Computed values

Crystal & Space group & Method & Remark & E$_{form}$ [eV per atom] \\
\hline
Ta3CuAl2 & P2/m & PBEsol & - & -0.1 \\
TaSi & I4$_{1}$/amd & MS2 & doubtful: it includes the strain energy of another functional's geometry & -0.1 \\
Ag$_{5}$Pt & P-6m2 & PET-OMat-S (machine-learned potential) & - & 0.0 \\
ordered Ba$_{0.5}$Sr$_{0.5}$O & P4/mmm & PBEsol & - & -2.7 \\
YNiSb & P63/mmc & HSE06 & - & -1.0 \\
SrCaAu2P2 & P-3m1 & LDA & doubtful: it includes the strain energy of another functional's geometry & -1.0 \\
Ga$_{2}$In$_{3}$P$_{2}$As$_{3}$ & R3m & r2SCAN+D3(BJ)-ATM+SOC & - & -0.4 \\
potassium trichloride (KCl$_{3}$) & R-3m & HSE06 & - & -1.0 \\
HfV2C2 & R-3m & TPSS & - & -0.7 \\
PdAg$_{5}$ & R32 & r2SCAN & - & 0.0 \\
AuTi$_{7}$ & P4/mmm & r2SCAN & - & -0.1 \\
Ba2Al2O5 & I-42m & PBEsol+D3 & - & -3.0 \\